First-principles data

Within r2SCAN with HSE06 band edges, C on Sb's site in Al8SbAs7 (F-43m) (an ordered alloy, with the pure elements as reservoirs) (remark: not checked against measurements) is found to have a formation energy for E$_{F}$ in the middle of the band gap of 0.76 eV and a favored charge state for the Fermi level at the gap center of -1 e.